## SrAuAs (strontium gold arsenide) (space group P6₃/mmc, #194), ε_biax = +1.5% in the (10-10) plane
PET-OMat-S (machine-learned potential) results
average volume per atom: 26.0 Å³/atom

## ReMoSe₄ (rhenium molybdenum selenide), 2D slab
r2SCAN results
N(E) within ~0.2 eV of E_F: 0.409 states/eV per atom

## LaScAl₂O₆ (lanthanum scandium aluminum oxide) (space group P4/mmm, #123), lattice parameters set to LaYAl₂O₆ values
PBE results
calculated VBM–CBM gap: 1.91 eV

## K₄GeCS₆ (space group P-62m, #189)
PBE results
ΔH_f: -0.72 eV atom⁻¹

## InGaP₂ (indium gallium phosphide) (space group P3m1, #156)
PBEsol results
Θ_D (elastic): 345.9 K

## PbSi₂ (lead silicide) (space group C2/m, #12), ε_biax = +0.8% in the (001) plane
PBE results
N(E) within ~0.2 eV of E_F: 0.089 states/eV per atom
strain energy per atom: 1.110 meV atom⁻¹
average in-plane stress (tensile positive): 0.834 GPa

## B2 SiRu
PBE results
ΔH_f: -0.60 eV atom⁻¹
experiment: SiRu (phase not stated): formation enthalpy = -0.347 eV/atom (298 K)

## SrFe9Ge4 (space group I4/mcm)
PBE results
average volume per atom: 14.1 Å³/atom

## TaVO₅ (tantalum vanadium oxide) (space group P2/m, #10)
BLYP results
remark: doubtful
harmonic mean of the directional hole effective masses: 2.207 m0

## CaTeO₄ (space group P6₂22, #180)
MACE-MPA-0 (machine-learned potential) results
remark: without LO-TO splitting
highest phonon wavenumber at q = 0 (without LO–TO splitting): 795 cm⁻¹

## AgTaO3 (space group Pm-3m), on the lattice of KTaO3
GW (G0W0@PBE) results
calculated VBM–CBM gap: 2.53 eV

## CoCl₂ (cobalt chloride), 2D slab
WC results
highest spin magnetic moment among all atomic sites: 2.487 μB

## Ba₃GeSe₄ (space group Pm-3m, #221)
PBEsol results
ΔH_f: -1.45 eV atom⁻¹

## wakefieldite (VYO₄)
LDA results
calculated VBM–CBM gap: 2.71 eV
experiment: band gap = 3.8 eV

## HfRhGe (hafnium rhodium germanide) (space group P-62m, #189), ε_biax = -2% in the (0001) plane
r2SCAN results
remark: doubtful
strain energy per atom: 11.08 meV atom⁻¹

## Hf₃ZrS₈ (hafnium zirconium sulfide) (space group P-4m2, #115)
PBE results
average volume per atom: 20.5 Å³/atom